Simulation summary

At the vdW-DF3-opt2 level, the gold tin bismuth antimonide Au3Sn6BiSb2 (space group C2/m) (remark: doubtful: it includes the strain energy of another functional's geometry) shows an energy of formation of -0.08 eV per atom.

At the DFT-PBEsol level, Na2MgSnSe4 (space group I-4) (at 0.5 GPa) shows a static permittivity of 9.7.

According to PET-MAD-S 1.6 (machine-learned potential), the indium hafnium bromide In2HfBr6 (space group C2/m) has an energy of formation of -1.38 eV per atom.

According to SCAN, the magnesium yttrium carbide MgY3C (space group Pm-3m) has a theoretical band gap of 0.00 eV.

According to PBE0, BaCu2GeSe4 (space group I222) ((001) plane strained biaxially by +1.5%) has a volume of 26.8 Å³ per atom.

At the WC level, the Pd-Ni-Al compound PdNi2Al (space group P4/mmm) (external pressure of 7.5 GPa) shows a net moment of 0.16 μB per atom.

According to HSEsol, Cd3Mg2S4Se (space group Imm2) ((001) plane strained biaxially by +1.5%) has a theoretical smallest direct gap of 2.510 eV.

According to PBEsol+DMFT, the silver nickel aluminum oxide AgNi2AlO4 (space group I-42m) ((110) plane strained biaxially by +1.2%) has a theoretical band gap of 2.12 eV.